Simulation summary

Within EAM (force field), Zr4Mo5Fe3 (C2/m, no. 12) (remark: without LO-TO splitting) is found to have a highest zone-center phonon of 336 cm⁻¹.
B3InN2As2 (P3m1, no. 156) was studied in PET-OMAD-S (machine-learned potential) (remark: without LO-TO splitting), where its highest zone-center phonon equals 924 cm⁻¹.